formula	symmetry	method	result
Eu$_2$Ir$_2$Sn	Cmmm, no. 65	r2SCAN	atomic volume 24.4 Å^3/atom
CaSiF6	R-3m	HSE06	calculated VBM–CBM gap 9.85 eV